A sheet of InS (two layers, parallel, S over S) was studied in PBEsol+D3(BJ), where its valence band maximum below the vacuum level equals 6.10 eV.